Computed values

[a collision-limit estimate on CCSD(T)//PBE0-D3(BJ)] gas-phase reaction Ni(MeCp)(allyl) → Ni(allyl) + MeCp (remark: not checked against measurements; a large T1 diagnostic): upper bound on log10(k∞/s⁻¹) at 200 °C = -28.1, upper bound on log10(k∞/s⁻¹) at 300 °C = -19.7, upper bound on log10(k∞/s⁻¹) at 400 °C = -13.7